According to r2SCAN, hexagonal ThCu₂ [P6/mmm] has a phonon energy below which half of the resistivity at 77 K lies of 9.9 meV.